Calculated properties

Formula & Symmetry & Method & Remark & Excess enthalpy over a mechanical mixture of R-3m AgCoS2 and R-3m AgCoSe2 [meV atom⁻¹] \\
\hline
AgCoSeS & No. 8 & LDA+U & doubtful: it includes the strain energy of another functional's geometry & 3.820 \\